Simulation summary

crystal	functional	remark	change in zero-point energy on going from the free gas to the transition state for passing through [eV]
single NH3 molecule on free-standing 1L h-BN with a triangular N-centred four-atom vacancy whose 6 edge atoms are replaced by O	r2SCAN+rVV10	-	0.151
free-standing graphene sheet with a six-atom vacancy (one ring), O substituted at its 6 edge sites and one Cl2 molecule on top	r2SCAN+rVV10	-	0.030
one He atom on free-standing monolayer 1H-MoS2 with one Mo vacancy	r2SCAN+rVV10	-	0.074
one H2 molecule on free-standing monolayer 1H-MoS2 with two S vacancies, one in each face and as close as they can be	r2SCAN+rVV10	the gas bonds to the opening on its way, and may stay there; the molecule splits and forms again on the way; the molecule can also react with the sheet	0.110
Xe/SiO2 (one atom on a pristine free-standing hexagonal bilayer)	r2SCAN+rVV10	-	0.022
lone H2O molecule on a substrate-free, pristine SiO2 sheet with the hexagonal bilayer structure	r2SCAN+rVV10	-	0.108